{"compound": "beta-SrCN2", "method": "AM05", "theoretical least direct gap [eV]": 4.34}
{"compound": "alpha-Bi2O3", "system": "geometry optimized with r2SCAN", "method": "r²SCANh", "theoretical least direct gap [eV]": 3.60, "experiment": "Bi2O3 (β, tetragonal, P-421c): band gap 2.58 eV"}